Within PBE, substitutional sulfur on the phosphorus site (SP) (next to 3 Ga and 1 In) in GaInPAs in Cm (sublattice concentration 1/8) (remark: doubtful) is found to have a substitution energy of 0.06 eV.
Cs substituting for Ba in Ba2NaOsO6 in Fm-3m (1 in 8) was studied in PBE (remark: doubtful), where its substitution energy equals 3.02 eV.
Substitutional cadmium on the gold site (CdAu) in AuRb in Pm-3m (sublattice concentration 1/16) was studied in PET-OMat-S+D3(BJ) (machine-learned potential), where its substitution energy equals 0.46 eV.
Within r2SCAN, substitutional scandium on the yttrium site (ScY) in A-type Y₂O₃ (sublattice concentration 1/18) is found to have a substitution energy of 0.37 eV.
Substitutional vanadium on the tungsten site (next to 3 S and 3 Se) in W₂SSe₃ in P3m1 (sublattice concentration 1/8) was studied in PBE+D3(BJ), where its substitution energy equals -0.29 eV.
Substitutional phosphorus on the selenium site (PSe) (3-fold site) in Ir₃Te₄Se₄ in P-1 (sublattice concentration 1/12) was studied in PBE (remark: doubtful: it includes the strain energy of another functional's geometry), where its substitution energy equals 0.14 eV.
Within PBE, Fe substituting for Ga (site 1 of 2) in Ga2AlAs3 in P3m1 (1 in 8) (remark: doubtful) is found to have a substitution energy of 1.81 eV.
Within SevenNet-l3i5 (machine-learned potential), substitutional antimony on the germanium site (SbGe) in HfSn₂GeN₄ in Cm (sublattice concentration 1/4) is found to have a substitution energy of 1.85 eV.
Within PBEsol, substitutional boron on the silicon site (BSi) (next to 1 Ge and 3 Si) in GeSi₃ in P-6m2 (sublattice concentration 1/24) is found to have a substitution energy of 0.78 eV.
Substitutional hafnium on the niobium site (HfNb) in MoNbB₄ in P6/mmm (sublattice concentration 1/4) was studied in PET-OMAD-S (machine-learned potential), where its substitution energy equals -0.88 eV.
As substituting for O (site 2 of 3) in TiSi3O8 in Immm (1 in 24) was studied in PW91 (remark: doubtful: it includes the strain energy of another functional's geometry), where its substitution energy equals 9.17 eV.
Substitutional iodine on the sulfur site (IS) in Mo₂SSe₃ in P3m1 (sublattice concentration 1/4) was studied in MACE-MPA-0+D3(BJ) (machine-learned potential), where its substitution energy equals 1.09 eV.
Within MACE-MPA-0 (machine-learned potential), substitutional molybdenum on the hafnium site (MoHf) (site 2 of 2) in TiHf₃N₄ in P-1 (+1.5% biaxial strain in the (010) plane (cubic {110}), 1 in 12 substituted) is found to have a substitution energy of 2.88 eV.
Within PBE, C substituting for P in HfTiSbP in P63mc (1 in 8) is found to have a substitution energy of 1.45 eV.
Within PW91, substitutional boron on the carbon site (BC) in 3C-SiC (sublattice concentration 1/16) (remark: doubtful: it includes the strain energy of another functional's geometry) is found to have a substitution energy of 2.19 eV.
Within PBE, Br substituting for S in wurtzite ZnS in P63mc (1 in 18) is found to have a substitution energy of 1.91 eV.
Within PBE, Bi substituting for Te in Zn2SeTe in P-4m2 (1 in 8) (remark: doubtful: it includes the strain energy of another functional's geometry) is found to have a substitution energy of 2.10 eV.
Al substituting for Si in TiSiO4 in C2 (1 in 6) was studied in PBEsol, where its substitution energy equals 2.61 eV.
Substitutional carbon on the nitrogen site (CN) (next to 2 Sc and 4 Y) in InSc₃YN₅ in I4mm (sublattice concentration 1/25) was studied in r2SCAN (remark: doubtful: it includes the strain energy of another functional's geometry), where its substitution energy equals 4.28 eV.
Substitutional gallium on the germanium site (GaGe) in GeSiO₄ in C222₁ (sublattice concentration 1/4) was studied in PBE+D3 (remark: doubtful: it includes the strain energy of another functional's geometry), where its substitution energy equals 1.49 eV.
Within PBEsol, substitutional molybdenum on the arsenic site (MoAs) in xenotime-type LuAsO₄ (sublattice concentration 1/8) (remark: doubtful) is found to have a substitution energy of -0.69 eV.
Substitutional boron on the silicon site (BSi) (site 4 of 5) in SnSi₅ in P-3m1 (sublattice concentration 1/30) was studied in r2SCAN, where its substitution energy equals 0.11 eV.
Substitutional vanadium on the titanium site in Ti₂ZrHf₃N₆ in P-1 (sublattice concentration 1/4) was studied in LDA (remark: doubtful: it includes the strain energy of another functional's geometry), where its substitution energy equals 1.87 eV.
Within LDA, substitutional lead on the indium site (PbIn) in Ga₂InSc₃N₆ in Cm (sublattice concentration 1/4) (remark: doubtful: it includes the strain energy of another functional's geometry) is found to have a substitution energy of 2.58 eV.